First-principles data

Q: What does rev-vdW-DF2 give for an ordered monolayer of the alcohol C18H38O (R-OH → RO* + H*, R = octadecyl, H* on a surface anion) on bare MgO(100) (3.79 molecules per nm², 1 per cell) (remark: this kind of calculation missed its lab check; protons moved, so the layer isn't quite the equation's product)?
A: The monolayer thickness (from the uncoated surface's top atom to the molecules', not counting H) is 17.2 Å.

Task: estimate the r2SCAN ΔSCF on r2SCAN+rVV10 geometries result for a surface O atom (bonded to Si, and to Si of the adsorbate; 0.3 Å below the adsorbate-free surface's top heavy atom) beside the adsorbed product of the step O-SiH3* + H2O2 → O-SiH2(OOH)* + H2 (earlier: SiH3(NiPr2) binds at O-H and loses NiPr2 as HNiPr2) on α-cristobalite SiO2(101) surface with 4.9 single silanol groups per nm² (coverage 0.61 per nm²) (remark: its lab check passed, but had no case like this; the product may have lower forms).
Answer: core-level O 1s binding energy (from the vacuum level of the adsorbate-free surface, calibrated to one measured line) 538.06 eV, core-level O 1s binding-energy shift (relative to the substrate's own line) 0.08 eV, initial-state part of the O 1s shift (relative to the substrate's own line) 0.03 eV and final-state (screening) part of the O 1s shift (relative to the substrate's own line) 0.05 eV